trigonal Al3 Mg1 Si1 Sr1 (#156) by PBEsol (remark: doubtful) → ΔH_mix relative to SrMgSi4 (P6/mmm) and SrMgAl4 (P6/mmm) -42.54 meV per atom